Simulation summary

ωB97X-D3(BJ) gives the gas-phase reaction Ta((CH$_{3}$)$_{3}$CN)(N(CH$_{3}$)$_{2}$)3 + Si$_{2}$H$_{6}$ → Ta(SiH$_{3}$NC(CH$_{3}$)$_{3}$)(N(CH$_{3}$)$_{2}$)3(SiH$_{3}$) a Hirshfeld charge of the tantalum atom in the product of 0.60 e and a q(Si) at the reaction center of the product molecule (Hirshfeld) of 0.31 e.